DFT results

| compound | space group | system | theory | remark | result |
|---|---|---|---|---|---|
| Hf8C5 | R-3m | - | GGA-PBE | - | near-Fermi-level density of states (DOS, window half-width ≈ 0.4 eV) 0.394 states/eV per atom |
| Nb2CN | P-3m1, No. 164 | biaxially strained by +2% in the (0001) plane | LDA | - | near-Fermi-level density of states (DOS, window half-width ≈ 0.4 eV) 0.426 states/eV per atom |
| SnReS4 | P-6m2 | As substituting for S (next to 3 Re), 1 in 16 | optB88-vdW | - | near-Fermi-level density of states (DOS, window half-width ≈ 0.4 eV) 0.323 states/eV per atom |
| Co2MoTa | Cmmm, No. 65 | Pd-on-Co substitution (Pd_{Co}), doped with 25% palladium | GGA-PBE | - | near-Fermi-level density of states (DOS, window half-width ≈ 0.4 eV) 0.879 states/eV per atom |
| B2NAs | Pm, No. 6 | Si-on-B substitution (Si_{B}) (site 6 of 6), doped with 16.7% silicon | GGA-PBEsol | - | near-Fermi-level density of states (DOS, window half-width ≈ 0.4 eV) 0.169 states/eV per atom |
| Ta3HfC4 | Pm-3m, No. 221 | - | RPBE | - | near-Fermi-level density of states (DOS, window half-width ≈ 0.4 eV) 0.319 states/eV per atom |
| GaB6As | C2, No. 5 | - | GGA-PBEsol | - | near-Fermi-level density of states (DOS, window half-width ≈ 0.4 eV) 0.133 states/eV per atom |
| TiZrHfN3 | P3m1, No. 156 | neutral Zr antisite on the Ti site (Zr_{Ti}), 24-atom host supercell | GGA-PBE | - | near-Fermi-level density of states (DOS, window half-width ≈ 0.4 eV) 0.326 states/eV per atom |
| HfTeS2 | P21/m, No. 11 | neutral Hf monovacancy (V_{Hf}), 32-atom host supercell | PBE+D3(BJ) | doubtful | near-Fermi-level density of states (DOS, window half-width ≈ 0.4 eV) 0.260 states/eV per atom |
| AlB2As2P | P3m1, No. 156 | neutral B antisite on the P site (B_{P}) (site 1 of 2), 48-atom host supercell | rSCAN | - | near-Fermi-level density of states (DOS, window half-width ≈ 0.4 eV) 0.077 states/eV per atom |
| Pb2Si4C5Ge | Cm, No. 8 | - | GGA-PBE | - | near-Fermi-level density of states (DOS, window half-width ≈ 0.4 eV) 0.076 states/eV per atom |
| CsCl-type HgMn | Pm-3m, No. 221 | neutral Mn monovacancy (V_{Mn}), 32-atom host supercell | GGA-PBE | - | near-Fermi-level density of states (DOS, window half-width ≈ 0.4 eV) 0.635 states/eV per atom; spin polarization P close to the Fermi level -2.23 %; net spin magnetisation per cell 4.182 μ_B; highest spin magnetic moment among all atomic sites 3.931 μ_B |
| ReBaO3 | P63/mmc, No. 194 | - | GGA-PBE | - | near-Fermi-level density of states (DOS, window half-width ≈ 0.4 eV) 0.480 states/eV per atom |
| SnSi3CGe3 | Pmm2, No. 25 | Bi-on-Sn substitution (Bi_{Sn}), 1/4 substitution | r²SCAN | - | near-Fermi-level density of states (DOS, window half-width ≈ 0.4 eV) 0.132 states/eV per atom |
| Nb2VCN2 | I4/mmm | neutral C vacancy, 30-atom cell | r2SCAN+rVV10 | - | near-Fermi-level density of states (DOS, window half-width ≈ 0.4 eV) 0.389 states/eV per atom |
| SnAgSc | P31m, No. 157 | In-on-Sn substitution (In_{Sn}) (next to 6 Ag and 3 Sc), 1/9 substitution | GGA-PBEsol | - | near-Fermi-level density of states (DOS, window half-width ≈ 0.4 eV) 0.342 states/eV per atom |
| ordered Zr0.5Ti0.5SSe | P-3m1, No. 164 | neutral Se monovacancy (V_{Se}), 24-atom host supercell | PBE+D3(BJ) | doubtful | near-Fermi-level density of states (DOS, window half-width ≈ 0.4 eV) 0.385 states/eV per atom |
| ε-tantalum nitride | P-62m, No. 189 | - | GGA-PBE | - | near-Fermi-level density of states (DOS, window half-width ≈ 0.4 eV) 0.103 states/eV per atom |
| hcp Pt | P63/mmc | - | LDA | doubtful | near-Fermi-level density of states (DOS, window half-width ≈ 0.4 eV) 1.616 states/eV per atom |
| Zn2CuY | Fm-3m, No. 225 | - | WC | - | near-Fermi-level density of states (DOS, window half-width ≈ 0.4 eV) 0.391 states/eV per atom |
| Al4CuRh | I422, No. 97 | - | GGA-PBE | - | near-Fermi-level density of states (DOS, window half-width ≈ 0.4 eV) 0.419 states/eV per atom |
| Ta2BiGe2Sb | P4mm, No. 99 | - | GGA-PBEsol | - | near-Fermi-level density of states (DOS, window half-width ≈ 0.4 eV) 0.301 states/eV per atom |
| ordered Sn0.125Si0.375Ge0.5 | P3m1, No. 156 | - | GFN1-xTB (tight binding) | - | near-Fermi-level density of states (DOS, window half-width ≈ 0.4 eV) 0.107 states/eV per atom |
| Al3Ni3Zr2Hf | Amm2, No. 38 | - | GGA-PBEsol | - | near-Fermi-level density of states (DOS, window half-width ≈ 0.4 eV) 0.542 states/eV per atom; excess enthalpy over a mechanical mixture of P-62m ZrNiAl and P-62m HfNiAl 0.256 meV per atom |